Computed values

DFT-r2SCAN gives ScCrPt$_6$ (P4/mmm, #123) an EFG V$_{zz}$ (Sc) of -0.31 ×10²¹ V/m², an EFG asymmetry parameter η at the Sc site of 0.00, a magnitude of the Sc quadrupole coupling constant of 1.62 MHz, a highest Sc NQR frequency of 0.348 MHz, an EFG V$_{zz}$ (Cr) of -1.55 ×10²¹ V/m² and an EFG asymmetry parameter η at the Cr site of 0.00.

DFT-r2SCAN gives La$_2$RhPtP$_2$ (P$\bar{6}$m2, #187) an EFG V$_{zz}$ (La) of -5.29 ×10²¹ V/m², an EFG asymmetry parameter η at the La site of 0.00, a magnitude of the La quadrupole coupling constant of 26.3 MHz, a highest La NQR frequency of 5.64 MHz, an EFG V$_{zz}$ (Rh) of 13.0 ×10²¹ V/m² and an EFG asymmetry parameter η at the Rh site of 0.00.

DFT-r2SCAN predicts that Sr2NiPtN (P4/mmm) has an EFG V$_{zz}$ (Sr) of -10.4 ×10²¹ V/m², an EFG asymmetry parameter η at the Sr site of 0.80, a magnitude of the Sr quadrupole coupling constant of 76.5 MHz, a highest Sr NQR frequency of 12.1 MHz, an EFG V$_{zz}$ (Ni) of -2.71 ×10²¹ V/m² and an EFG asymmetry parameter η at the Ni site of 0.00.

DFT-r2SCAN gives K$_2$HgF$_6$ (P$\bar{3}$m1, #164) an EFG V$_{zz}$ (K) of -1.00 ×10²¹ V/m², an EFG asymmetry parameter η at the K site of 0.01, a magnitude of the K quadrupole coupling constant of 1.46 MHz, a highest K NQR frequency of 0.728 MHz, an EFG V$_{zz}$ (F) of 20.6 ×10²¹ V/m² and an EFG asymmetry parameter η at the F site of 0.05.

r2SCAN+rVV10 gives PdSeIBr (P$\bar{1}$, #2) an EFG V$_{zz}$ (Se) of 43.8 ×10²¹ V/m², an EFG asymmetry parameter η at the Se site of 0.06, an EFG V$_{zz}$ (I) of -35.6 ×10²¹ V/m², an EFG asymmetry parameter η at the I site of 0.15, a magnitude of the I quadrupole coupling constant of 592 MHz and a highest I NQR frequency of 177 MHz.

r2SCAN+U gives Np2O4F (C2/m) an EFG V$_{zz}$ (F) of 8.63 ×10²¹ V/m² and an EFG asymmetry parameter η at the F site of 0.18.

DFT-r2SCAN predicts that Y$_2$Zn$_3$Al (Cm, #8) has an EFG V$_{zz}$ (Al) of 1.44 ×10²¹ V/m², an EFG asymmetry parameter η at the Al site of 0.44, a magnitude of the Al quadrupole coupling constant of 5.10 MHz and a highest Al NQR frequency of 1.48 MHz.

r2SCAN+rVV10 gives CsBaPaS$_4$ (I4mm, #107) an EFG V$_{zz}$ (Cs) of -1.41 ×10²¹ V/m², an EFG asymmetry parameter η at the Cs site of 0.00, a magnitude of the Cs quadrupole coupling constant of 0.117 MHz, a highest Cs NQR frequency of 0.025 MHz, an EFG V$_{zz}$ (Ba) of -5.01 ×10²¹ V/m² and an EFG asymmetry parameter η at the Ba site of 0.00.

DFT-r2SCAN predicts that YAuZn (P$\bar{6}$2m, #189) has an EFG V$_{zz}$ (Y) of -2.30 ×10²¹ V/m² and an EFG asymmetry parameter η at the Y site of 0.66.

r2SCAN+rVV10 gives RbAlBr$_4$ (Pnma, #62) an EFG V$_{zz}$ (Rb) of -2.37 ×10²¹ V/m², an EFG asymmetry parameter η at the Rb site of 0.45, a magnitude of the Rb quadrupole coupling constant of 7.65 MHz, a highest Rb NQR frequency of 3.95 MHz, an EFG V$_{zz}$ (Al) of -0.26 ×10²¹ V/m² and an EFG asymmetry parameter η at the Al site of 0.71.

DFT-r2SCAN gives LaGa$_5$ (I4/mmm, #139) an EFG V$_{zz}$ (La) of 1.00 ×10²¹ V/m², an EFG asymmetry parameter η at the La site of 0.00, a magnitude of the La quadrupole coupling constant of 4.96 MHz and a highest La NQR frequency of 1.06 MHz.

DFT-r2SCAN gives Zr$_2$Mn$_5$B$_4$ (Fmmm, #69) an EFG V$_{zz}$ (Zr) of -2.84 ×10²¹ V/m², an EFG asymmetry parameter η at the Zr site of 0.51, a magnitude of the Zr quadrupole coupling constant of 12.1 MHz, a highest Zr NQR frequency of 3.47 MHz, an EFG V$_{zz}$ (B) of 1.33 ×10²¹ V/m² and an EFG asymmetry parameter η at the B site of 0.90.